First-principles data

intermetallic V5Cr3 (space group P4/mmm, no. 123), (110) face, 4.1 Å thick film / r2SCAN meta-GGA (remark: doubtful) / near-Fermi-level density of states (DOS, window half-width ≈ 0.2 eV) 1.522 states/eV per atom
intermetallic MnRh6Al5 (space group Cmmm, no. 65), (010) face, 6.3 Å thick film / HSE12s / near-Fermi-level density of states (DOS, window half-width ≈ 0.2 eV) 0.267 states/eV per atom / largest on-site spin moment 4.318 μB
NbRh3 (space group Pm-3m), (311) surface, 7.0 Å film / r2SCAN meta-GGA / near-Fermi-level density of states (DOS, window half-width ≈ 0.2 eV) 0.967 states/eV per atom
Zr2MnRh, (110) film, about 11 Å thick, with Fe for the outermost Mn / DFT (PBEsol) / near-Fermi-level density of states (DOS, window half-width ≈ 0.2 eV) 0.825 states/eV per atom
Hf2Ti4In2C (hafnium titanium indium carbide) (space group I4/mmm, no. 139), (101) face, 14.7 Å thick film / r2SCAN+SOC / near-Fermi-level density of states (DOS, window half-width ≈ 0.2 eV) 0.986 states/eV per atom
Ba2Pt3Zn6 (space group P-62m), (10-10) surface, 13.5 Å film / r2SCAN meta-GGA / near-Fermi-level density of states (DOS, window half-width ≈ 0.2 eV) 0.419 states/eV per atom
CaZnGe (space group P-6m2), (11-20) surface, 4.2 Å film / r2SCAN meta-GGA / near-Fermi-level density of states (DOS, window half-width ≈ 0.2 eV) 0.330 states/eV per atom
intermetallic Au2Ag3 (space group Immm, no. 71) / v2-sregTM / near-Fermi-level density of states (DOS, window half-width ≈ 0.2 eV) 0.259 states/eV per atom
Hf2PtSi2 (hafnium platinum silicide) (space group P4/mbm, no. 127) / HSE06 hybrid DFT / near-Fermi-level density of states (DOS, window half-width ≈ 0.2 eV) 0.320 states/eV per atom
intermetallic Sc2PdCu (space group P4/mmm, no. 123), (110) face, 6.9 Å thick film / r2SCAN meta-GGA / near-Fermi-level density of states (DOS, window half-width ≈ 0.2 eV) 0.863 states/eV per atom
intermetallic Ru2Rh2NiAl5, film with its surfaces parallel to the (110) planes, thickness of about 8 Å, with substitution of the outermost Ru by Ir / vdW-DF3-opt1 / near-Fermi-level density of states (DOS, window half-width ≈ 0.2 eV) 0.456 states/eV per atom
ordered SrMg0.8Zn0.2 (space group P4/mmm, no. 123), (101) face, 4.0 Å thick film / DFT (PBEsol) / near-Fermi-level density of states (DOS, window half-width ≈ 0.2 eV) 1.270 states/eV per atom